First-principles data

DFT-r2SCAN run on amorphous InGaZnO4 (cooled at 3 K/ps), 96 O atoms, defect-free, quenched sample 5 (remark: not checked against measurements; a learned potential made the glass) finished: atom-to-atom spread (1σ) of the initial-state O 1s shift = 0.34 eV, most negative deviation of the initial-state oxygen 1s binding energy from its mean = -0.87 eV, most positive initial-state O 1s chemical shift from the average binding energy of these oxygen atoms = 0.79 eV
r²SCAN + Boltzmann transport with a constant mean free path run on La2Ni2In [Pbam, No. 55], geometry optimized at the r²SCAN level, axis convention c < a < b (remark: not checked against measurements) finished: three-axis average of the transverse orbital MR at a field-mean free path product of 100 T nm = 4.3 %, three-axis average of the transverse orbital MR at a field-mean free path product of 1000 T nm = 78 %, longitudinal orbital magnetoresistance Δρ/ρ at Bℓ = 100 T nm, averaged over three axes = 1.6 %, longitudinal orbital magnetoresistance Δρ/ρ at Bℓ = 1000 T nm, averaged over three axes = 25 %
r²SCAN ΔSCF on HSE06 geometries run on SiO2/Si(001) (model 2), Si atom (bonded to 3 O at 1.62 to 1.64 Å and 1 Si at 2.53 Å; 1.2 Å from the defect's centre; 3.2 Å into the amorphous SiO2 from the interface) at an O vacancy (charge 0; 2.5 Å into the amorphous SiO2 from the interface) in a stack (remark: atoms' shifts narrowly missed their lab check; one small model of the interface; the frozen core made Si's shifts 12% too large in test molecules) finished: ΔEB(Si 2p) relative to the same atom in the defect-free system = -0.69 eV
r²SCAN on r²SCAN+rVV10 geometries run on dimerized Si(100) (2×1) with a monolayer of H, one on each dimer atom, C atom (in CO; bonded to O, and to 2 Si of the surface) of reacted CO (inserted into a surface Si-Si bond), coverage = 0.85/nm2 (remark: other products may be lower; less sure, as electrons probably drifted into a level that the hole pulls down) finished: net Bader charge of the core-ionized carbon atom, core-hole charge included = -0.60 e, gain in QTAIM electron population of the adsorbate due to the core hole (exaggerates the charge transfer) = 0.77
transition-state theory on HSE06-D3(BJ)//r²SCAN+rVV10 run on Cu native-oxide surrogate, Cu2O(100) with 5.6 bridging OH per square nanometer, reaction C3H9OSi* + H2 → C3H10OSi + H* at a full inhibitor layer of (dimethylamino)trimethylsilane (bound by SiMe3(NMe2) + H* → SiC3H9* + C2H7N; 2.8 per nm²), 1.43 nm² supercell, gas pressure 10 Pa (remark: r2SCAN+rVV10 missed its lab check on layers' densities and losses; a higher saddle may lie on the way) finished: log kb (base 10, backward reaction, s⁻¹) at 250 °C = 10.8, log10 of the fraction of impinging molecules that react at 250 °C = -11.2
ωB97M-V//ωB97X-D3(BJ) run on gas-phase dissociation ZrCp2Cl2⁻ → ZrCpCl2⁻ + Cp (remark: not checked against measurements; a ground state's spin is unsure) finished: 0 K dissociation energy = 3.80 eV
PBEsol on r²SCAN geometries run on bare (100) face of W, one impact of a neutral 8 eV He atom, incident along the normal, on a line that passes 1.27 Å from W at the top and 1.01 Å from W 1.5 Å below the top, slab at 0 K, at the moment of the greatest force on the projectile (remark: not checked against measurements; one trajectory, not a mean) finished: potential energy relative to the slab at rest and the projectile at infinity = 4.06 eV
DFT-r2SCAN run on Σ9 [1-10] (5 5 11)/(1 1 13) ATGB in fcc Rh (remark: not checked against measurements; may depend on the cell's size) finished: work of separation of the interface = 4.22 J m⁻²
rev-vdW-DF2 run on HN(CH3)2 surface species on a Mo5Si3(110) slab with silicon termination (remark: this method missed its lab check) finished: adsorption energy, with more negative values meaning stronger binding = -1.10 eV, E_f [CH4(g)/NH3(g)/H2(g) reference] = 0.79 eV
LC-ωPBE-D3(BJ)/SMD//B3LYP-D4 with no outer waters run on aqueous conversion of [Co(C10H12N2O8)(H2O)]²⁻ (capped trigonal prismatic, quartet, ligand bound by 2 amine N and 4 carboxyl O) to [Co(C10H12N2O8)(H2O)]²⁻ (octahedral, quartet, ligand bound by 2 amine N and 3 carboxyl O), ligand, in any protonation state: ethylenediaminetetraacetate (remark: not checked against measurements) finished: standard ΔG at 25 °C = -3.9 kJ/mol
ωB97M-V/SMD//B3LYP-D4 with no outer waters run on [SnCl(H2O)3]+ in water, seesaw geometry, singlet state finished: intrinsic atomic orbital partial charge on tin = 1.10 e, intrinsic atomic orbital (IAO) partial charge of the Cl ligand = -0.55 e, mean IAO partial charge on the H₂O ligands = 0.15 e, charge of the most positive hydrogen atom in the intrinsic atomic orbital basis = 0.438 e
harmonic transition-state theory on RPBE//rev-vdW-DF2 run on elementary step H2* + F* → HF* + H* on Mo3Si(110) with Si termination finished: log10(kf/s⁻¹) at 200 °C, per site at unit coverages = -0.4, log10(kf/s⁻¹) at 300 °C, per site at unit coverages = 1.8, log10(kf/s⁻¹) at 400 °C, per site at unit coverages = 3.4, log10 kb (s⁻¹ per site, unit coverages) at 300 °C = 11.8
r²SCAN (VASP) run on SiC [P63mc, No. 186], N_C at the (0001) double Shockley stacking fault (2SSF) of type (6,2), 4H structure, stacking in Zhdanov notation toward the Si-polar face, net charge +1, ΔE = E(site) − E(bulk h site on the polar fault's lower-energy side) (remark: not checked against measurements; uncertain by about 0.01 eV from the potential step across the fault) finished: site energy at 0.9 Å from the fault center toward the cation face (cubic stacking) = 0.157 eV, site energy at 1.6 Å from the fault center toward the anion face (cubic stacking) = 0.094 eV, site energy at 3.5 Å from the fault center toward the cation face (cubic stacking) = 0.222 eV, site energy at 4.1 Å from the fault center toward the anion face (cubic stacking) = 0.039 eV, site energy at 14.2 Å from the fault center toward the anion face (cubic stacking) = 0.057 eV
a collision-limit estimate on r²SCAN-D4//PBE0-D3(BJ) run on the gas-phase reaction IrCp(CO)(py) → IrCp(py) + CO, py: pyridine (remark: not checked against measurements) finished: maximum possible log10 k∞ at 200 °C, k∞ in s⁻¹ = -1.3, maximum possible log10 k∞ at 300 °C, k∞ in s⁻¹ = 1.9, maximum possible log10 k∞ at 400 °C, k∞ in s⁻¹ = 4.2
harmonic transition-state theory on rev-vdW-DF2 run on CpTiCl3* + AlCl2* → CpTiCl2* + AlCl3* on the Al-terminated γ-TiAl(110) surface (remark: this method missed its lab check on barriers; the program warned about an electronic state; the saddle is only one stage's, and another may be higher; a lower minimum lies just before the saddle; DFT didn't follow the whole path) finished: log10(kf/s⁻¹) at 200 °C, per site at unit coverages = 10.8, log10(kf/s⁻¹) at 300 °C, per site at unit coverages = 11.0, log10(kf/s⁻¹) at 400 °C, per site at unit coverages = 11.2
DFT-r2SCAN run on sinoite (Si2N2O), interstitial hydrogen neighboring an oxygen vacancy, in the q = -1 charge state finished: q_Bader(N) for one atom 3.6 Å from the defect center = -2.31 e, q_Bader(Si) for one atom 3.7 Å from the defect center = 3.12 e, mean Bader charge per atom for 2 Si atoms lying 3.9 Å from the defect center = 3.12 e, q_Bader(O) for one atom 4.1 Å from the defect center = -1.65 e, q_Bader(Si) for one atom 4.4 Å from the defect center = 3.11 e
LAK on r²SCAN geometries run on SnO2 (P42/mnm) with Bi on 6.25% of the Sn sites (1.7×10²¹ cm⁻³), periodic array of neutral dopants, at the undoped r2SCAN lattice, no spin-orbit coupling (remark: not checked against measurements) finished: calculated energy gap of the pure host crystal = 2.191 eV
optB88-vdW on rev-vdW-DF2 geometries run on unmodified copper (100), ordered monolayer of the phosphonic acid C6H7O3P (R-PO(OH)2 → RPO3* + H2, R = phenyl), 4.51 molecules per square nanometre, with 2 in the computational cell (remark: not checked against measurements) finished: energy of reaction per attached molecule starting from the unfunctionalised substrate and the gas (negative if downhill) = -1.62 eV
CCSD(T)//ωB97X-D3(BJ) run on the gas-phase ligand exchange In(CH3)3 + AlI3 → In(CH3)2I + Al(CH3)I2 (remark: not checked against measurements) finished: molar reaction enthalpy ΔrH at T = 298 K = -50.7 kJ/mol
r²SCAN+rVV10 run on a free-standing (111) film of 3 cation layers cut from polar orthorhombic (Pca21) ZrO2, polar axis c, with 4 H2O taken up on each face per 46 Å² cell (remark: not checked against measurements) finished: ⟨M–O⟩ bond length of 3-coordinated O at the positive polar (P⁺) termination = 2.12 Å, mean Bader charge of 3-coordinate oxygen at the positively polarised face = -1.32 e, ⟨M–O⟩ bond length of 4-coordinated O at the positive polar (P⁺) termination = 2.21 Å, mean Bader charge of 4-coordinate oxygen at the positively polarised face = -1.34 e, mean metal–OH distance for OH bonded to 1 metal atom at the positive polar face = 2.14 Å, avg. Bader partial charge of OH (bound to 1 cation, positive polar surface) = -0.71 e
ωB97M-V//ωB97X-D3(BJ) run on gas-phase ion-pair formation e⁻ + In(OiPr)2 → In(OiPr)⁻ + OiPr⁺ (rearranged) + e⁻ (remark: not checked against measurements) finished: thermochemical threshold at 0 K = 6.61 eV
ωB97M-V//ωB97X-D3(BJ) run on the gas-phase dissociative electron attachment e⁻ + PO2Br → POBr + O⁻ (remark: not checked against measurements) finished: thermochemical threshold at 0 K = 3.35 eV
transition-state theory on ωB97M-V//r²SCAN+rVV10 with a CCSD(T) cluster correction run on otherwise H-covered Si(110), reaction SiH2CH3* → SiH* + CH4(g) (elimination from an adsorbed fragment; the group's CH3 leaves with one of its own H atoms) at two bonded surface atoms (Ge-SiH2CH3 and Ge-H), 1.25 nm² cell (remark: not checked against measurements) finished: common logarithm of the rate constant in s⁻¹ for going from the path's initial state over the barrier at 400 °C = -8.1, common logarithm of the rate constant in s⁻¹ for going from the path's initial state over the barrier at 600 °C = -3.1, common logarithm of the rate constant in s⁻¹ for going from the path's initial state over the barrier at 800 °C = 0.0, common logarithm of the rate constant in s⁻¹ for going from the path's initial state over the barrier at 1000 °C = 2.2
DFT-r2SCAN run on Si vacancy close to the interface of a Si0.5Ge0.5 epilayer pseudomorphically strained to Si(001), 3.4 Å into Si from interface 1, 4-fold Si-coordinated site (remark: one site in one model; the same calculation in HSE06 missed its lab check) finished: defect effective U parameter centered on charge state +1 = 0.12 eV
LAK on r²SCAN geometries run on amorphous ternary oxide containing indium and gallium in a mole ratio of 2 to 1, In atom (neighbours O at 2.03, 2.11, 2.11, 2.21 and 2.23 Å; nearest metal Ga at 2.97 Å; 4.57 Å from the defect) at an O vacancy (charge +1; the missing O was bonded to 2 In and 2 Ga; nearest metals In at 1.8 Å, Ga at 2.0 Å, In at 2.3 Å, Ga at 2.8 Å and Ga at 3.4 Å) (remark: not checked against measurements; a learned potential made the glass; it may ionize in a larger cell; the isotropic part lacks core polarization; this form is never the stable one in HSE06) finished: ¹¹⁵In isotropic hyperfine coupling constant = 115 MHz, principal value of A(¹¹⁵In) with the smallest magnitude = 112 MHz, intermediate-magnitude principal value of the ¹¹⁵In hyperfine tensor = 112 MHz, A_max(¹¹⁵In) (hyperfine principal value of largest magnitude) = 120 MHz
RPBE + defect scattering theory run on Nb [Im-3m], Ag on Nb's site finished: specific residual resistivity (dilute limit) = 3.47 μΩ cm per at.%
DFT-HSE06 run on ZnO, substitutional gold on the zinc site, Q = +2, S = 1/2, point group ~Cs finished: integrated spin density summed over all Au sites = 0.21 electrons, integrated spin density summed over all O sites = 0.77 electrons, integrated spin density summed over all Zn sites = 0.02 electrons
DD-RSH-CAM run on cristobalite-like GeSe2 [I-42d], F on Se's site (remark: this method missed its lab check on levels) finished: ZPL position for electron capture by a center of charge 0 = 1.40 eV, lattice reorganization energy λ (e⁻ capture, initial q = 0) = 0.70 eV, ⟨ħω⟩ (e⁻ capture, initial q = 0) = 25 meV, lower bound on the Huang–Rhys factor S for electron capture in charge state 0 = 28.2, classical energy barrier to non-radiative electron capture by the defect in charge state 0 = 0.17 eV, PL band maximum ħω_max for radiative capture of a CBM electron in charge state 0 = 0.70 eV
a collision-limit estimate on ωB97M(2)//PBE0-D3(BJ) run on the gas-phase reaction Nb(OEt)5 → Nb(OEt)4 + OEt (remark: not checked against measurements) finished: maximum possible log10 k∞ at 200 °C, k∞ in s⁻¹ = -21.8, maximum possible log10 k∞ at 300 °C, k∞ in s⁻¹ = -14.3, maximum possible log10 k∞ at 400 °C, k∞ in s⁻¹ = -9.1
LAK on r²SCAN geometries run on 3C polytype of SiC (F-43m) with gallium substituting for 3.12% of the carbon at a dopant density of 1.5×10²¹ cm⁻³, regularly spaced neutral dopants, constrained to the pristine r2SCAN cell, no SO coupling (remark: not checked against measurements) finished: doping-induced shift of the lowest level of the split conduction band edge (minority spin) = -0.179 eV, share of the minority-spin CBM spectral weight carried by the lowest split level = 31 %, energy of the second-lowest minority-spin CBM-derived level relative to the undoped CBM = 0.119 eV, spectral weight of the second-lowest minority-spin level derived from the conduction-band edge = 65 %
r²SCAN-D4//PBE0-D3(BJ) run on gas-phase reaction Mo(NtBu)2(NEtMe)2 → Mo(NtBu)2(NEtMe) + NEtMe (remark: not checked against measurements) finished: DH_298 (bond dissociation enthalpy) = 296.0 kJ/mol
rev-vdW-DF2 run on bilayer WSe2 (bottom)/MoSSe (top, S-Mo-Se going up) with stacking sequence AbA CaC, stacking listed bottom to top, anions in uppercase, layers strained to a common in-plane lattice constant (remark: not checked against measurements) finished: valence-band maximum (VBM) vs. vacuum above the slab = -4.622 eV, CBM vs. vacuum (top surface) = -4.015 eV